monoclinic Ga4NP2As (space group Pm) | hybrid DFT (HSE06) | calculated gap between the highest occupied and lowest unoccupied levels 0.045 eV
trigonal Zn4S2SeTe (space group P3m1), neutral V_{Zn} defect (next to 3 S and 1 Se), 32-atom simulation cell | DFT (PBEsol) | calculated gap between the highest occupied and lowest unoccupied levels 0.000 eV
Sr3SiCl2 (space group C2/m), Te substituting for Cl, 1 in 10 | DFT (r2SCAN) | calculated gap between the highest occupied and lowest unoccupied levels 0.000 eV
tetragonal barium tin oxide Ba4Sn3O10 (space group I4/mmm), Bi_{Sn} defect (site 1 of 2), 1 of 6 replaced | TPSSh | calculated gap between the highest occupied and lowest unoccupied levels 0.000 eV